## NiCoFe2 (R3m)
EAM (force field) results
lowest optical phonon frequency at Γ (imaginary shown as negative): 78.41 1/cm